According to HSE06 hybrid DFT, a chemically disordered alloy of Cu0.25Ag0.75AlTe2 in I-42d has a gaps to the conduction edge at other points (zone-boundary point k = (0.5, 0.5, 0)) of 2.52 eV.